Simulation summary

When the reaction MoCl5* → MoCl4* + Cl* on Mo(321) is calculated with optB88-vdW//rev-vdW-DF2 (remark: the same calculation in rev-vdW-DF2 missed its lab check; the saddle has no imaginary mode on a rigid slab; it probably has a faster way to split; the saddle is mainly another motion than the bond's breaking; further bonds break past the saddle), the activation barrier from the adsorbed reactant is 0.00 eV and the energy of the transition state relative to the gas-phase reactant is -6.90 eV.
When decomposition of adsorbed CNH to adsorbed NH and adsorbed atomic carbon on the Ru(10-11) surface is calculated with RPBE//rev-vdW-DF2, the activation barrier from the adsorbed reactant is 0.91 eV.
We ran rev-vdW-DF2 on the dissociation of TaNCl3* into TaNCl2* and Cl* on N-terminated ε-TaN(10-11) (remark: this method missed its lab check) and found that its activation barrier from the adsorbed reactant is 0.02 eV.
We ran optB88-vdW//rev-vdW-DF2 on the reaction SiH2CH2CHCH2* → SiHCH2CHCH2* + H* on Co/Si-terminated CoSi(100) (remark: the same calculation in rev-vdW-DF2 missed its lab check; the top lies below the separated reactants or products) and found that its activation barrier from the adsorbed reactant is 0.21 eV.
When BOH* → OH* + B* on W(110) is calculated with RPBE//rev-vdW-DF2, the activation barrier from the adsorbed reactant is 1.34 eV.
We ran optB88-vdW//rev-vdW-DF2 on SiF4(ads) → SiF3(ads) + F(ads) on Si-terminated CoSi2(111) (remark: the same calculation in rev-vdW-DF2 missed its lab check) and found that its activation barrier from the adsorbed reactant is 1.07 eV and its energy of the transition state relative to the gas-phase reactant is 0.79 eV.
We ran RPBE//rev-vdW-DF2 on the reaction Rh(C2H4)2(Cp)* → Rh(cyclo[CCHCHCHCH])(C2H4)2* + H* on Rh(111) precovered with 5.1 O per nm² (1.57 nm² surface supercell) and found that its activation barrier from the adsorbed reactant is 0.85 eV and its energy of the transition state less that on the clean surface, both relative to the gas is -0.02 eV.
We ran RPBE//rev-vdW-DF2 on SiH3SiH2* → SiH3* + SiH2* on Si-terminated C54-TiSi2(111) and found that its activation barrier from the adsorbed reactant is 0.15 eV.